We ran r2SCAN on HfGeTe in P4/nmm and found that its optical dielectric constant (real part, 633 nm) is 10 and its imaginary part of the dielectric constant at a wavelength of 633 nm is 7.0.

When Ag2SnGeSe4 in Pmn21 is calculated with r²SCAN+rVV10, the bulk modulus divided by modulus of rigidity is 3.43, the vl is 3.16 km s⁻¹, the speed of sound (transverse waves) is 1.45 km s⁻¹, the average acoustic velocity is 1.63 km s⁻¹, the ΘD is 164 K and the minimum phonon thermal conductivity is 0.38 W/mK.

When Ba₃Fe₂TiO₉ in P3̄m1 is calculated with r²SCAN+U, the average atomic basin volume of barium from Bader analysis is 20.0 Å3, the average atomic basin volume of iron from Bader analysis is 7.2 Å3, the average atomic basin volume of titanium from Bader analysis is 6.9 Å3 and the average atomic basin volume of oxygen from Bader analysis is 11.9 Å3.

We ran r2SCAN on TaNbRhIr in I4̄m2 and found that its mean Bader effective charge QB of Ta is 1.21 e, its mean Bader effective charge QB of Nb is 1.14 e, its mean Bader effective charge QB of Rh is -0.90 e and its mean Bader effective charge QB of Ir is -1.45 e.

When TlCeAlS₄ in P2₁/m is calculated with r²SCAN+rVV10, the occupation n_3p per Al atom is 1.6, the occupation n_3p per S atom is 4.6 and the S 3p-band center vs. VBM (occupied states) is -2.09 eV.

When TiIr4Al5 in P4/mmm is calculated with r2SCAN, the volume per atom is 14.0 Å³ per atom.

When NaSr2GaP3 in C2/m is calculated with r²SCAN + spin-orbit coupling, the SOC-induced valence-band spin splitting is 0.00 meV, the valence-band spin-splitting coefficient α is 0.00 eV Å, the spin splitting ΔCB is 0.00 meV and the spin-splitting strength α in the conduction band is 0.00 eV Å.

We ran r²SCAN+rVV10 on BiSb₃ in R3̄m and found that its abs. cross section per particle volume (small sphere in water, 400–700 nm) is 7.2 μm²/μm³ and its abs. cross section per particle volume (small sphere in water, 700–1350 nm) is 2.5 μm²/μm³.

We ran r2SCAN on Ni12AlAs3 in P4/mmm and found that its occupation n_4p per As atom is 3.7 and its mean energy of the filled arsenic 4p states measured from the Fermi level is -5.98 eV.

We ran r2SCAN on La2Hf2O7 in P21 and found that its occupation n_5d per La atom is 1.1, its La 5d-band center vs. VBM (occupied states) is -2.18 eV, its occupation n_4f per La atom is 0.2, its La 4f-band center vs. VBM (occupied states) is -1.22 eV, its occupation n_5d per Hf atom is 1.7 and its Hf 5d-band center vs. VBM (occupied states) is -2.64 eV.

When Dy₂Mn₃Cu₉P₇ in P6̄ is calculated with r2SCAN, the Dy 5d PDOS at EF (states/eV/Dy atom) is 0.11, the Mn 3d PDOS at EF (states/eV/Mn atom) is 0.095, the Cu 3d PDOS at EF (states/eV/Cu atom) is 0.025 and the P 3p PDOS at EF (states/eV/P atom) is 0.066.

When NpTi4S8 in R-3m is calculated with r2SCAN, the volume per atom is 20.8 Å³ per atom.

When Cs₂PuB₂O₇ in C2/c is calculated with r2SCAN, the total magnetic moment per atom is 0.17 μB/atom.

When CaReO₄Cl in C2/m is calculated with HSE06, the calculated smallest direct gap is 4.16 eV, the calculated energy gap including spin-orbit interaction is 4.14 eV and the calculated direct band gap with SOC is 4.14 eV.

We ran r2SCAN on Gd₂YIrAu₂In₃ in Amm2 and found that its ħω_p is 2.34 eV, its √⟨v_F²⟩ is 2.91 ×10⁵ m/s, its interconnect figure of merit ρλ is 29.1 ×10⁻¹⁶ Ω m², its smallest intraband plasma frequency is 2.12 eV, its largest intraband plasma frequency is 2.62 eV and its best-axis ρλ is 21.9 ×10⁻¹⁶ Ω m².

When LaMg9Rh2 in I41/amd is calculated with r2SCAN, the interband contribution to ε2 at 3 eV is 8.6 and the interband contribution to ε2 at 5 eV is 3.9.

When ZrPdIn in P6̄2m is calculated with r2SCAN, the ħω_p is 2.35 eV, the √⟨v_F²⟩ is 3.03 ×10⁵ m/s, the interconnect figure of merit ρλ is 30.0 ×10⁻¹⁶ Ω m², the smallest intraband plasma frequency is 0.87 eV, the largest intraband plasma frequency is 3.87 eV and the best-axis ρλ is 11.3 ×10⁻¹⁶ Ω m².

When dimorphite (As4S3) in Pnma is calculated with r²SCAN+rVV10, the formation energy from the elements is -0.12 eV/atom.

When Mn2O3(OH) in Pmc21 is calculated with r²SCAN+U, the mean Bader effective charge QB of Mn is 1.94 e, the mean Bader effective charge QB of O is -1.13 e and the mean Bader effective charge QB of H is 0.65 e.

We ran r²SCAN+U+rVV10 on Cs₃Cu₂CdBr₉ in P3̄m1 and found that its formation energy from the elements is -1.21 eV/atom.

When Eu₂GeS₄ in P2₁/m is calculated with r2SCAN, the energy separation to the next valence band of the same spin is 0.00 eV and the energy distance to the opposite-spin VBM is 2.25 eV.

We ran r²SCAN+rVV10 on YInGa₂Br₆ in R3 and found that its formation energy from the elements is -1.16 eV/atom.

When BaMn2Al9 in P6/mmm is calculated with r2SCAN, the ħω_p is 3.44 eV, the √⟨v_F²⟩ is 5.79 ×10⁵ m/s, the interconnect figure of merit ρλ is 25.2 ×10⁻¹⁶ Ω m², the smallest intraband plasma frequency is 3.19 eV, the largest intraband plasma frequency is 3.91 eV and the best-axis ρλ is 20.1 ×10⁻¹⁶ Ω m².

When SmPdIn in P6̄2m is calculated with r2SCAN (remark: metallic, and in good metals electrons carry most of the heat), the electronic contribution to the thermal conductivity at 300 K (Wiedemann–Franz law) is 11 W/mK, the bulk modulus divided by modulus of rigidity is 3.89, the vl is 3.64 km s⁻¹, the speed of sound (transverse waves) is 1.59 km s⁻¹, the average acoustic velocity is 1.80 km s⁻¹, the ΘD is 190 K and the minimum phonon thermal conductivity is 0.48 W/mK.

When La2Zr2O5S2 in I4/mmm is calculated with r²SCAN shifted to the HSE06 gap, the long-wavelength limit of the optical refractive index n∞ is 2.20, the electronic contribution to the dielectric constant is 4.83, the refractive index at a wavelength of 589 nm is 2.27, the static electronic birefringence is 0.009, the Δn(589 nm) is 0.015 and the V-number is 23.

When AgAu₂Sn₄ in C2/m is calculated with r2SCAN, the formation energy from the elements is -0.04 eV/atom.

When Ba₂Ag(PO₄)₂ in C2/m is calculated with r2SCAN, the incompressibility is 62 GPa.

We ran r2SCAN on Zr₂PdPt in Pmn2₁ and found that its Zr–Pd nearest-neighbor distance is 2.75 Å and its Zr–Pt nearest-neighbor distance is 2.79 Å.

We ran r2SCAN on ZrW₂O₈ in Pmn2₁ and found that its valence-band separation Ev1 − Ev2 is 0.00 eV.

We ran r²SCAN + spin-orbit coupling on BaMnO₂I in Cmcm and found that its MAE per unit volume is 0.80 MJ/m³ and its E_MAE is 0.59 meV per magnetic atom.

When RhGa2Al in Cmcm is calculated with r2SCAN, the reflectivity for light of wavelength 450 nm is 49 %, the reflectivity for light of wavelength 550 nm is 53 %, the reflectivity for light of wavelength 633 nm is 50 % and the reflectivity for light of wavelength 650 nm is 49 %.

When (H₃O)UVO₆ in P2₁/c is calculated with r²SCAN+rVV10, the conduction-band effective mass is 5.60 mₑ.